r²SCAN+rVV10 gives polar orthorhombic (Pca21) ZrO2 with Lu on 6.25% of the cation sites and compensating vacancies on 1.56% of the O sites ((111) film at -2% biaxial strain, one quasi-random Zr30Lu2O63 cell, uniform polarization reversal with oxygen crossing the cation planes, through Pbcm) (remark: this method missed its lab check; real films switch at far lower fields) an intrinsic switching field from the maximum slope of the energy path, forward of 14.1 MV/cm and an ideal coercive field from the steepest point of the switching energy profile, backward of 12.9 MV/cm.
DFT (r2SCAN) gives AlN (wurtzite), Hf content 6.25% of cation sites, compensating cation vacancies 2.08% of cation sites ((0001) film at -3% biaxial strain, one quasi-random Al44Hf3N48 cell, uniform polarization reversal through the layered hexagonal structure) (remark: the same calculation in r2SCAN+rVV10 missed its lab check; real films switch at far lower fields) an intrinsic switching field from the maximum slope of the energy path, forward of 44.8 MV/cm and an ideal coercive field from the steepest point of the switching energy profile, backward of 44.8 MV/cm.
DFT-LDA predicts that beryllium-doped ZrO2 in the polar Pca2_1 phase, Be on 3.12% of cation sites with compensating V_O on 1.56% of O sites ((111) film at 0% biaxial strain, one quasi-random Zr31BeO63 cell, uniform polarization reversal through the tetragonal structure) (remark: the same calculation in r2SCAN+rVV10 missed its lab check; real films switch at far lower fields) has an intrinsic switching field from the maximum slope of the energy path, forward of 8.9 MV/cm and an ideal coercive field from the steepest point of the switching energy profile, backward of 14.5 MV/cm.
r²SCAN+rVV10 gives Pca2₁ HfO2 with 3.12% Sc on cation sites and 1.56% H on anion sites (stress-free, one quasi-random Hf31ScO63H cell, uniform polarization reversal with oxygen crossing the cation planes, through Pbcm) (remark: this method missed its lab check; real films switch at far lower fields) an intrinsic switching field from the maximum slope of the energy path, forward of 17.1 MV/cm and an ideal coercive field from the steepest point of the switching energy profile, backward of 17.1 MV/cm.
DFT-LDA predicts that Ba/Mo co-substituted Pca2₁ HfO2 (Ba on 6.25% of cation sites, Mo on 6.25% of cation sites) (stress-free, one quasi-random Hf28Ba2Mo2O64 cell, uniform polarization reversal with the polar and spacer layers swapping roles) (remark: the same calculation in r2SCAN+rVV10 missed its lab check; real films switch at far lower fields) has an intrinsic switching field from the maximum slope of the energy path, forward of 7.0 MV/cm and an ideal coercive field from the steepest point of the switching energy profile, backward of 11.7 MV/cm.
DFT (PBEsol) predicts that Al/P co-substituted Pca2₁ Hf0.5Zr0.5O2 (Al on 3.12% of cation sites, P on 3.12% of cation sites) (stress-free, one quasi-random Hf15Zr15AlPO64 cell, uniform polarization reversal through the tetragonal structure) (remark: the same calculation in r2SCAN+rVV10 missed its lab check; the tetragonal structure is distorted; real films switch at far lower fields) has an intrinsic switching field from the maximum slope of the energy path, forward of 35.4 MV/cm and an ideal coercive field from the steepest point of the switching energy profile, backward of 13.7 MV/cm.
DFT-LDA gives Y/Ta co-substituted Pca2₁ HfO2 (Y on 6.25% of cation sites, Ta on 6.25% of cation sites) ((001) film at 0% biaxial strain, one quasi-random Hf28Y2Ta2O64 cell, uniform polarization reversal with oxygen crossing the cation planes, through Pbcm) (remark: the same calculation in r2SCAN+rVV10 missed its lab check; real films switch at far lower fields) an intrinsic switching field from the maximum slope of the energy path, forward of 18.8 MV/cm and an ideal coercive field from the steepest point of the switching energy profile, backward of 18.8 MV/cm.
r²SCAN+rVV10 gives polar orthorhombic (Pca21) ZrO2 with La on 6.25% of the cation sites and compensating vacancies on 1.56% of the O sites ((001) film at -2% biaxial strain, one quasi-random Zr30La2O63 cell, uniform polarization reversal with oxygen crossing the cation planes, through Pbcm) (remark: this method missed its lab check; real films switch at far lower fields) an intrinsic switching field from the maximum slope of the energy path, forward of 15.3 MV/cm and an ideal coercive field from the steepest point of the switching energy profile, backward of 13.3 MV/cm.
r²SCAN+rVV10 gives lutetium-doped HfO2 in the polar Pca2_1 phase, Lu on 6.25% of cation sites with compensating V_O on 1.56% of O sites ((111) film at -2% biaxial strain, one quasi-random Hf30Lu2O63 cell, uniform polarization reversal with the polar and spacer layers swapping roles) (remark: this method missed its lab check; real films switch at far lower fields) an intrinsic switching field from the maximum slope of the energy path, forward of 12.9 MV/cm and an ideal coercive field from the steepest point of the switching energy profile, backward of 11.7 MV/cm.
DFT-LDA predicts that erbium-doped HfO2 in the polar Pca2_1 phase, Er on 6.25% of cation sites with compensating V_O on 1.56% of O sites ((111) film at +2% biaxial strain, one quasi-random Hf30Er2O63 cell, uniform polarization reversal with oxygen crossing the cation planes, through Pbcm) (remark: the same calculation in r2SCAN+rVV10 missed its lab check; real films switch at far lower fields) has an intrinsic switching field from the maximum slope of the energy path, forward of 21.7 MV/cm and an ideal coercive field from the steepest point of the switching energy profile, backward of 20.3 MV/cm.
DFT (PBEsol) predicts that polar orthorhombic (Pca21) Hf0.5Zr0.5O2 with N on 3.12% of the anion sites and compensating vacancies on 1.56% of the O sites ((001) film at -2% biaxial strain, one quasi-random Hf16Zr16O61N2 cell, uniform polarization reversal with the polar and spacer layers swapping roles) (remark: the same calculation in r2SCAN+rVV10 missed its lab check; real films switch at far lower fields) has an intrinsic switching field from the maximum slope of the energy path, forward of 12.0 MV/cm and an ideal coercive field from the steepest point of the switching energy profile, backward of 8.3 MV/cm.
DFT (r2SCAN) gives orthorhombic Pca2₁ ZrO2 ((011) film at 0% biaxial strain, uniform polarization reversal with the polar and spacer layers swapping roles) (remark: the same calculation in r2SCAN+rVV10 missed its lab check; real films switch at far lower fields) an intrinsic switching field from the maximum slope of the energy path, forward of 9.7 MV/cm and an ideal coercive field from the steepest point of the switching energy profile, backward of 9.7 MV/cm.
DFT (PBEsol) gives barium-doped HfO2 in the polar Pca2_1 phase, Ba on 6.25% of cation sites with compensating V_O on 3.12% of O sites ((001) film at 0% biaxial strain, one quasi-random Hf30Ba2O62 cell, uniform polarization reversal with oxygen crossing the cation planes, through Pbcm) (remark: the same calculation in r2SCAN+rVV10 missed its lab check; real films switch at far lower fields) an intrinsic switching field from the maximum slope of the energy path, forward of 18.1 MV/cm and an ideal coercive field from the steepest point of the switching energy profile, backward of 18.0 MV/cm.
DFT-LDA predicts that orthorhombic Pca2₁ Hf0.5Zr0.5O2 ((101) film at -1% biaxial strain, one quasi-random Hf16Zr16O64 cell, uniform polarization reversal with oxygen crossing the cation planes, through Pbcm) (remark: the same calculation in r2SCAN+rVV10 missed its lab check; real films switch at far lower fields) has an intrinsic switching field from the maximum slope of the energy path, forward of 15.6 MV/cm and an ideal coercive field from the steepest point of the switching energy profile, backward of 15.7 MV/cm.
DFT (PBEsol) gives wurtzite ZnO alloyed with Li and Sc at 8.33% and 8.33% of the cation sites, respectively (stress-free, one quasi-random Zn40Li4Sc4O48 cell, uniform polarization reversal through the layered hexagonal structure) (remark: the same calculation in r2SCAN+rVV10 missed its lab check; real films switch at far lower fields) an intrinsic switching field from the maximum slope of the energy path, forward of 10.9 MV/cm and an ideal coercive field from the steepest point of the switching energy profile, backward of 9.8 MV/cm.
DFT (r2SCAN) gives wurtzite ZnO with Cd on 8.33% of the cation sites ((0001) film at 0% biaxial strain, one quasi-random Zn44Cd4O48 cell, uniform polarization reversal through the layered hexagonal structure) (remark: the same calculation in r2SCAN+rVV10 missed its lab check; real films switch at far lower fields) an intrinsic switching field from the maximum slope of the energy path, forward of 28.0 MV/cm and an ideal coercive field from the steepest point of the switching energy profile, backward of 28.0 MV/cm.
DFT (PBEsol) predicts that Sc/W co-substituted Pca2₁ ZrO2 (Sc on 6.25% of cation sites, W on 3.12% of cation sites) (stress-free, one quasi-random Zr29Sc2WO64 cell, uniform polarization reversal through the tetragonal structure) (remark: the same calculation in r2SCAN+rVV10 missed its lab check; real films switch at far lower fields) has an intrinsic switching field from the maximum slope of the energy path, forward of 9.3 MV/cm and an ideal coercive field from the steepest point of the switching energy profile, backward of 10.2 MV/cm.
r²SCAN+rVV10 predicts that HfO2 in the polar orthorhombic Pca2_1 structure with Al replacing 3.12% and Y replacing 3.12% of the cations, charge-balanced by vacancies on 1.56% of the O sites (stress-free, one quasi-random Hf30AlYO63 cell, uniform polarization reversal with the polar and spacer layers swapping roles) (remark: this method missed its lab check; another path to the same state is lower; real films switch at far lower fields) has an intrinsic switching field from the maximum slope of the energy path, forward of 16.0 MV/cm and an ideal coercive field from the steepest point of the switching energy profile, backward of 12.5 MV/cm.
r²SCAN+rVV10 predicts that gadolinium-doped HfO2 in the polar Pca2_1 phase, Gd on 12.5% of cation sites with compensating V_O on 3.12% of O sites ((001) film at -2% biaxial strain, one quasi-random Hf28Gd4O62 cell, uniform polarization reversal with oxygen crossing the cation planes, through Pbcm) (remark: this method missed its lab check; real films switch at far lower fields) has an intrinsic switching field from the maximum slope of the energy path, forward of 21.8 MV/cm and an ideal coercive field from the steepest point of the switching energy profile, backward of 17.1 MV/cm.
DFT (r2SCAN) predicts that Hf0.5Zr0.5O2 in the polar orthorhombic Pca2_1 structure with Al replacing 3.12% and Sc replacing 3.12% of the cations, charge-balanced by vacancies on 1.56% of the O sites (stress-free, one quasi-random Hf15Zr15AlScO63 cell, uniform polarization reversal through the tetragonal structure) (remark: the same calculation in r2SCAN+rVV10 missed its lab check; real films switch at far lower fields) has an intrinsic switching field from the maximum slope of the energy path, forward of 9.7 MV/cm and an ideal coercive field from the steepest point of the switching energy profile, backward of 8.9 MV/cm.
DFT (PBEsol) predicts that Al/Ta co-substituted Pca2₁ HfO2 (Al on 6.25% of cation sites, Ta on 6.25% of cation sites) ((001) film at 0% biaxial strain, one quasi-random Hf28Al2Ta2O64 cell, uniform polarization reversal with the polar and spacer layers swapping roles) (remark: the same calculation in r2SCAN+rVV10 missed its lab check; real films switch at far lower fields) has an intrinsic switching field from the maximum slope of the energy path, forward of 22.7 MV/cm and an ideal coercive field from the steepest point of the switching energy profile, backward of 22.4 MV/cm.
r²SCAN+rVV10 gives wurtzite GaN alloyed with Be and Ge at 4.17% and 4.17% of the cation sites, respectively (stress-free, one quasi-random Ga44Be2Ge2N48 cell, uniform polarization reversal through the layered hexagonal structure) (remark: this method missed its lab check; real films switch at far lower fields) an intrinsic switching field from the maximum slope of the energy path, forward of 38.0 MV/cm and an ideal coercive field from the steepest point of the switching energy profile, backward of 38.1 MV/cm.
DFT (r2SCAN) gives wurtzite GaN alloyed with Sr and Ge at 8.33% and 8.33% of the cation sites, respectively (stress-free, one quasi-random Ga40Sr4Ge4N48 cell, uniform polarization reversal through the layered hexagonal structure) (remark: the same calculation in r2SCAN+rVV10 missed its lab check; real films switch at far lower fields) an intrinsic switching field from the maximum slope of the energy path, forward of 44.3 MV/cm and an ideal coercive field from the steepest point of the switching energy profile, backward of 44.9 MV/cm.
DFT (r2SCAN) predicts that polar orthorhombic (Pca21) Hf0.75Zr0.25O2 with Ba on 3.12% of the cation sites and compensating vacancies on 1.56% of the O sites (stress-free, one quasi-random Hf23Zr8BaO63 cell, uniform polarization reversal with the polar and spacer layers swapping roles) (remark: the same calculation in r2SCAN+rVV10 missed its lab check; another path to the same state is lower; real films switch at far lower fields) has an intrinsic switching field from the maximum slope of the energy path, forward of 12.4 MV/cm and an ideal coercive field from the steepest point of the switching energy profile, backward of 11.1 MV/cm.
DFT (r2SCAN) gives Ca-doped wurtzite ZnS with Ca on 16.7% of cation sites (stress-free, one quasi-random Zn40Ca8S48 cell, uniform polarization reversal through the layered hexagonal structure) (remark: the same calculation in r2SCAN+rVV10 missed its lab check; real films switch at far lower fields) an intrinsic switching field from the maximum slope of the energy path, forward of 24.1 MV/cm and an ideal coercive field from the steepest point of the switching energy profile, backward of 24.3 MV/cm.
DFT (PBEsol) predicts that Y-doped wurtzite AlN with Y on 33.3% of cation sites ((0001) film at 0% biaxial strain, one quasi-random Al32Y16N48 cell, uniform polarization reversal through the layered hexagonal structure) (remark: the same calculation in r2SCAN+rVV10 missed its lab check; real films switch at far lower fields) has an intrinsic switching field from the maximum slope of the energy path, forward of 26.8 MV/cm and an ideal coercive field from the steepest point of the switching energy profile, backward of 27.1 MV/cm.
DFT (r2SCAN) predicts that scandium-doped HfO2 in the polar Pca2_1 phase, Sc on 6.25% of cation sites with compensating V_O on 1.56% of O sites ((001) film at -1% biaxial strain, one quasi-random Hf30Sc2O63 cell, uniform polarization reversal with the polar and spacer layers swapping roles) (remark: the same calculation in r2SCAN+rVV10 missed its lab check; real films switch at far lower fields) has an intrinsic switching field from the maximum slope of the energy path, forward of 16.0 MV/cm and an ideal coercive field from the steepest point of the switching energy profile, backward of 14.7 MV/cm.
DFT (PBEsol) gives Ba/Mo co-substituted Pca2₁ HfO2 (Ba on 3.12% of cation sites, Mo on 3.12% of cation sites) (stress-free, one quasi-random Hf30BaMoO64 cell, uniform polarization reversal with the polar and spacer layers swapping roles) (remark: the same calculation in r2SCAN+rVV10 missed its lab check; real films switch at far lower fields) an intrinsic switching field from the maximum slope of the energy path, forward of 9.5 MV/cm and an ideal coercive field from the steepest point of the switching energy profile, backward of 10.4 MV/cm.
DFT (PBEsol) gives wurtzite Al0.75Sc0.25N with Ca on 4.17% of the cation sites and O on 4.17% of the anion sites (stress-free, one quasi-random Al34Sc12Ca2N46O2 cell, uniform polarization reversal through the layered hexagonal structure) (remark: the same calculation in r2SCAN+rVV10 missed its lab check; real films switch at far lower fields) an intrinsic switching field from the maximum slope of the energy path, forward of 12.4 MV/cm and an ideal coercive field from the steepest point of the switching energy profile, backward of 12.1 MV/cm.
r²SCAN+rVV10 predicts that wurtzite AlN with Y on 25% of the cation sites, with the dopants filling adjacent basal planes in turn (stress-free, Al36Y12N48 cell, uniform polarization reversal through the layered hexagonal structure) (remark: this method missed its lab check; real films switch at far lower fields) has an intrinsic switching field from the maximum slope of the energy path, forward of 37.1 MV/cm and an ideal coercive field from the steepest point of the switching energy profile, backward of 37.2 MV/cm.
DFT (PBEsol) predicts that Mg-doped wurtzite ZnS with Mg on 16.7% of cation sites (stress-free, one quasi-random Zn40Mg8S48 cell, uniform polarization reversal through the layered hexagonal structure) (remark: the same calculation in r2SCAN+rVV10 missed its lab check; real films switch at far lower fields) has an intrinsic switching field from the maximum slope of the energy path, forward of 34.6 MV/cm and an ideal coercive field from the steepest point of the switching energy profile, backward of 34.6 MV/cm.
DFT (r2SCAN) predicts that HfO2 in the polar orthorhombic Pca2_1 structure with Y replacing 12.5% and Ti replacing 6.25% of the cations, charge-balanced by vacancies on 3.12% of the O sites (stress-free, one quasi-random Hf26Y4Ti2O62 cell, uniform polarization reversal with oxygen crossing the cation planes, through Pbcm) (remark: the same calculation in r2SCAN+rVV10 missed its lab check; the polar phase is strongly distorted; real films switch at far lower fields) has an intrinsic switching field from the maximum slope of the energy path, forward of 16.9 MV/cm and an ideal coercive field from the steepest point of the switching energy profile, backward of 26.1 MV/cm.